Computed values

| Formula | Space group | Case | Theory | Result |
|---|---|---|---|---|
| chromium gold selenide (CrAuSe4) | P2/m, #10 | - | M06 | theoretical widest gap near the Fermi level 1.427 eV; theoretical gap between filled and empty levels 1.427 eV; largest spin moment on one atom 3.282 μB |
| spinel Ni2GeO4 | - | arsenic dopant on a germanium site, 1 of 4 replaced | DFT-r2SCAN | theoretical widest gap near the Fermi level 0.889 eV; theoretical gap between filled and empty levels 0.000 eV |